DFT results

formula & case & theory & remark & result \\
\hline
Si dangling bond with three Si back-bonds in the near-interface region of Si(001) covered by Al$_2$O$_3$ & 0.9 Å into the Si from interface 1, the upper (001) face of Si against Al2O3, total charge +1, reaction: Si-H + H on an anion → bare Si + H2 & HISS & one path at one site in one model; a doubtful saddle; no saddle lies above both ends; the same calculation in HSE06 missed its lab check & transition-state energy relative to the isolated neutral dangling bond, gas-phase H$_2$ and a hole at the Si valence-band maximum 0.13 eV \\
Si dangling bond with three Si back-bonds in the near-interface region of Si(001) covered by SiO$_2$ & 0.7 Å into the Si from interface 2, total charge +1, reaction: Si-H + H in a bond of the channel → bare Si + H2 & r2SCAN & one path at one site in one model; the same calculation in HSE06 missed its lab check & transition-state energy relative to the isolated neutral dangling bond, gas-phase H$_2$ and a hole at the Si valence-band maximum 0.68 eV; energy of the final state with respect to the bare neutral dangling bond, a free H$_2$ molecule and a hole at the silicon valence band maximum 0.31 eV \\
an N dangling bond (backed by two Si) near the interface of Si3N4 on Si(001) & 0.0 Å into the Si from interface 2, total charge +1, reaction: among the atoms of N-H + H in a bond of the channel, a step that breaks Si-H and Si-H and forms Si-Si and N-H & r2SCAN & one path at one site in one model; a more direct path may be much lower; the same calculation in HSE06 missed its lab check & transition-state energy relative to the isolated neutral dangling bond, gas-phase H$_2$ and a hole at the Si valence-band maximum -1.03 eV \\